DFT results

Task: estimate the transition-state theory on optB88-vdW//r2SCAN+rVV10 result for the reaction [C6H7N]* + HfCl4 → [C6H7N]·HfCl4 at a full inhibitor layer of aniline (bound by aniline → aniline*; 3.3 per nm²) on F-terminated amorphous HfO2 (6.7 F nm⁻²) (1.19 nm² slab cell, gas phase at 10 Pa) (remark: not checked against measurements; an unconfirmed saddle; one patch of a glass that a learned potential made; the slab has a lower form; with estimated vibrations).
Answer: base-10 logarithm of the per-site net rate in s⁻¹ at 150 °C, assuming no competing reactions -5.8, base-10 logarithm of the per-site net rate in s⁻¹ at 250 °C, assuming no competing reactions -3.7 and base-10 logarithm of the per-site net rate in s⁻¹ at 350 °C, assuming no competing reactions -2.2